| compound | space group | case | method | remark | nearest-neighbor Ag-Si distance (charge state +1) [Å] |
|---|---|---|---|---|---|
| FeSi-type RuSi | P2₁3 | interstitial silver | HSE | the guest may have taken a host atom's site | 2.27 |